Computed values

## free-standing (111) slab of polar orthorhombic (Pca21) HfO2 with 5 cation layers, polar axis: c, adsorbed HCl: 3 per face, cell area: 45 Å²
one-shot HSE06 on r²SCAN+rVV10 orbitals and geometries results
remark: not checked against measurements; sensitive to the arrangement of H
shift in bulk-based ionization potential from the bare-slab value (averaged over both surfaces): 0.96 eV

## L12 Al3Sc, Co incorporated on the Sc sublattice (Co(Sc))
PBEsol results
remark: not checked against measurements
lowest eigenvalue of the elastic dipole tensor (positive for lattice expansion): -5.6 eV
intermediate principal elastic dipole component (sign convention: positive = expansive): -5.6 eV
largest eigenvalue of the defect force-dipole tensor (positive when the defect expands the lattice): 0.3 eV

## dissociation of gaseous InHF⁺ into InH and F⁺
ωB97M-V//ωB97X-D3(BJ) results
remark: not checked against measurements
D(0 K): 13.35 eV

## amorphous indium zinc oxide with an atomic In:Zn ratio of 2:1, O atom (bonded to 1 In and 2 Zn at 1.94 to 2.05 Å), non-defective cell, melt-quench realization 2
r²SCAN results
remark: such values missed their lab check; a learned potential made the glass
nuclear quadrupole coupling constant C_Q of ¹⁷O: -4.97 MHz
quadrupolar asymmetry: 0.69

## Mo on Hf's site in a stack of monoclinic HfO2(010) between Mo(110) electrodes with 5.6 more O per nm², 3.2 Å from the electrode's outer plane at interface 1, in the monoclinic HfO2, at a site bonded to 7 O, 9.4×10¹³ per cm²
r²SCAN results
remark: one site in one model; only its sign was checked against measurements
change in electron barrier height, ΔΦ_B,n (positive = higher EWF): 0.03 eV

## CHCHCHC* + O* → CCHCHC* + OH* on Rh(111)
rev-vdW-DF2 results
remark: this method missed its lab check
activation energy E_a (reference: reactants adsorbed separately): 1.36 eV

## InGaZnO4 in the amorphous phase, O atom (of a hydroxyl; neighbours Ga at 1.95 Å (which has 4 O), In at 2.24 Å (6 O), In at 2.57 Å (5 O); H at 0.969 Å; 0.97 Å from the defect) at interstitial H (charge +1; as a hydroxyl; nearest metals Ga at 2.5 Å, In at 2.6 Å, In at 2.8 Å, Zn at 2.8 Å and Ga at 2.8 Å), broadening of 1 eV, energy axis shifted so the ZnO peak matches experiment
r²SCAN with half a core hole results
remark: such values missed their lab check; a learned potential made the glass
onset energy of the oxygen K-edge NEXAFS spectrum at the 0.25 Mb level: 533.75 eV
O K-edge absorption centroid position in the 528–548 eV window: 540.08 eV
energy position of peak 1 of 3 in the O K-edge X-ray absorption near-edge structure: 536.5 eV
O K-edge photoabsorption peak location (no. 2 of 3): 539.5 eV
photon energy at the 3rd of 3 O K-edge absorption maxima: 544.2 eV

## amorphous 1:1:2 indium-gallium-zinc oxide, In atom (bonded to 4 O and 1 H; to 4 O without the defect; 1.97 Å from the defect) at interstitial H (charge -1; as H on metal; nearest metals Zn at 1.7 Å, In at 2.0 Å, Zn at 2.5 Å, Ga at 3.1 Å and Zn at 3.1 Å)
r²SCAN results
remark: not checked against measurements; a learned potential made the glass; usually not the lowest form at this charge; without the cell's charged background, about 0.2 eV higher per unit of positive charge; with the core hole its sign may differ
In 1s binding energy shift in the initial-state approximation, relative to the In mean in the pristine film: 0.27 eV
initial-state contribution to the In 1s binding energy shift, referenced to the same atom with no defect present: -0.35 eV